Calculated properties

HSE06 hybrid DFT predicts that the (0001) surface of CdSb2 [P-3m1] (11.0 Å film) has a work function φ of 5.38 eV. DFT-LDA gives Rh3Pt (100) [I4/mmm] (9.5 Å film) a work function φ of 5.59 eV. GGA-PBEsol predicts that BaMgZn2Ga2 (11-20) [P-3m1] (6.6 Å film) has a work function φ of 3.51 eV. r2SCAN meta-GGA predicts that Cl substituting for S (next to 2 Nb and 1 W) in a sheet of NbWS2Te2 (1 in 12) (remark: doubtful: the cells may differ in a second way, such as a distortion that only some of them made, so their differences needn't come from the stated change) has a work function φ of 4.99 eV. HSE06 hybrid DFT predicts that TaNiP (100) [Pnma] (6.0 Å film) has a work function φ of 5.05 eV. DFT-LDA predicts that ScS (10-10) [P63/mmc] (12.3 Å film) has a work function φ of 3.96 eV. r2SCAN meta-GGA gives a (100) thin film of TiTaSi (about 11 Å thick (on the ordered crystal's own axes)) a work function φ of 4.09 eV. HSE06 hybrid DFT gives VWMo2Si8 (010) [Cmm2] (3.9 Å film) a work function φ of 4.46 eV. r2SCAN+SOC gives Mg4La2IrRh (010) [Amm2] (8.3 Å film) a work function φ of 3.24 eV. rVV10 gives PdZrAs2 (100) [P4/nmm] (9.7 Å film) a work function φ of 4.67 eV. WC gives CuHfP2 (101) [P4/nmm] (9.9 Å film) a work function φ of 4.95 eV. HSE12 predicts that Y5CS5 (100) [C2/m] (17.2 Å film) has a work function φ of 2.96 eV. r2SCAN-L predicts that SnNi2Se3 (0001) [P-3m1] (15.2 Å film) has a work function φ of 4.58 eV. r2SCAN+SOC predicts that ScHf2Si2 (100) [P4/mbm] (14.0 Å film) has a work function φ of 3.73 eV. r2SCAN+SOC gives Ba2PtCu (11-20) [R3m] (4.4 Å film) a work function φ of 2.53 eV. optB86b-vdW predicts that a sheet of Hf3SnSe8 [P2/m] (1 layer) has a work function φ of 5.86 eV. HSE06 hybrid DFT gives SrMnPdAs2 (100) [I-4m2] (4.2 Å film) a work function φ of 4.73 eV. HSE12s+SOC gives Ca2LaY (110) [P4mm] (7.9 Å film) a work function φ of 2.81 eV. HSE06 hybrid DFT predicts that TiV2C2 (11-20) [R-3m] (10.3 Å film) has a work function φ of 3.31 eV. SG4 gives CaLaZn (110) [I4mm] (7.6 Å film) a work function φ of 2.80 eV. HSE06 hybrid DFT predicts that SrRuSn3 (100) [I4mm] (4.8 Å film) has a work function φ of 3.88 eV. DFT-LDA predicts that Ti3Sn2N5 (100) [C2/m] (15.0 Å film) has a work function φ of 4.20 eV. HSE06 hybrid DFT gives a (001) thin film of RhPt2Bi4 (about 12 Å thick (on the ordered crystal's own axes), with As for the outermost Bi) a work function φ of 4.94 eV. r2SCAN meta-GGA gives Pt5Al (10-10) [P-62m] (4.1 Å film) a work function φ of 5.33 eV.